{"compound": "ScHfPd₂", "space_group": "P4/mmm", "method": "r²SCAN", "real permittivity ε′ at 633 nm": -6.5, "imaginary dielectric function ε2(633 nm)": 6.9}
{"compound": "La₂Ru₂Zn₁₅", "space_group": "R3̄m", "method": "r²SCAN", "remark": "metallic, and in good metals electrons carry most of the heat", "Pugh's ratio B/G": 1.89, "longitudinal elastic wave velocity (vl) [km/s]": 4.58, "shear-wave speed cs [km/s]": 2.55, "Debye sound velocity vD [km/s]": 2.84, "ΘD [K]": 335, "minimum phonon thermal conductivity [W/(m·K)]": 0.85}
{"compound": "CaZn₂Si₂", "space_group": "P4/nmm", "method": "r²SCAN", "3d orbital population per Zn atom (occupied states)": 9.9, "centre of gravity of the occupied Zn 3d states with respect to the Fermi energy [eV]": -8.13, "3p orbital population per Si atom (occupied states)": 3.8, "centre of gravity of the occupied Si 3p states with respect to the Fermi energy [eV]": -3.44}
{"compound": "GdSnGe", "space_group": "Cmcm", "method": "r²SCAN", "average volume per atom [Å³/atom]": 24}
{"compound": "CsAt₂F", "space_group": "P4/mmm", "method": "r²SCAN+rVV10", "5p orbital population per Cs atom (occupied states)": 6.0, "VBM-referenced center of mass of the occupied Cs 5p partial DOS [eV]": -8.07, "6p orbital population per At atom (occupied states)": 4.9, "VBM-referenced center of mass of the occupied At 6p partial DOS [eV]": -1.92, "2p orbital population per F atom (occupied states)": 5.7, "VBM-referenced center of mass of the occupied F 2p partial DOS [eV]": -3.80}
{"compound": "NbW₃Mo₆", "space_group": "P2₁/m", "method": "r²SCAN", "formation energy from the elements [eV per atom]": 0.0}
{"compound": "RbCdInCl₆", "space_group": "P312", "method": "r²SCAN with spin–orbit coupling", "spin splitting of the valence band [meV]": 23, "conduction-band spin splitting [meV]": 0.00}
{"compound": "InSn₂GeTe₄", "space_group": "P2/m", "method": "r²SCAN+rVV10", "unscreened plasma energy of the conduction electrons [eV]": 3.43, "minimum Drude plasma frequency over polarization directions [eV]": 3.33, "lowest plasmon energy [eV]": 14.97, "−ε1/ε2 at 633 nm": 0.28, "solar energy absorption of an opaque layer [%]": 34, "visible light transmittance of a 10 nm film [%]": 12}
{"compound": "C₈H₅FeNO₂S", "space_group": "P2₁/m", "method": "r²SCAN+rVV10", "second-order elastic constant C46 [GPa]": -0.8}
{"compound": "NdCoSi", "space_group": "P4/nmm", "method": "r²SCAN", "R(450 nm) [%]": 37, "R(550 nm) [%]": 50, "R(633 nm) [%]": 47, "R(650 nm) [%]": 47}
{"compound": "Nd2(XeF2)5(AsF6)6", "space_group": "C2/m", "method": "r²SCAN+rVV10", "remark": "4f levels left out", "calculated band-gap energy [eV]": 3.5}
{"compound": "HfWB₂", "space_group": "Amm2", "method": "r²SCAN", "mean interband ε″ (800–2500 nm)": 39}
{"compound": "La₄YS₄", "space_group": "I4/m", "method": "r²SCAN+rVV10", "plasma frequency [eV]": 3.63, "root-mean-square Fermi velocity [×10⁵ m/s]": 4.44, "bulk resistivity × electron mean free path [×10⁻¹⁶ Ω m²]": 17.3, "lowest Drude plasma frequency [eV]": 3.29, "largest intraband plasma frequency [eV]": 4.24, "electrical resistivity times electron mean free path (ρ·λ) for transport along the best axis [×10⁻¹⁶ Ω m²]": 12.2}
{"compound": "NiRhTe₄", "space_group": "C2/m", "method": "r²SCAN+rVV10", "lightness in the CIE L*a*b* color space": 81, "CIELAB a*": 1, "b* value": 2, "chroma C*": 2}
{"compound": "La₇Y₂", "space_group": "P6̄2m", "method": "r²SCAN", "formation energy from the elements [eV per atom]": 0.0}
{"compound": "Y3SnSe2", "space_group": "C2/c", "method": "r²SCAN+rVV10", "mean Bader effective charge QB of Y [e]": 1.71, "mean Bader effective charge QB of Sn [e]": -2.00, "mean Bader effective charge QB of Se [e]": -1.57}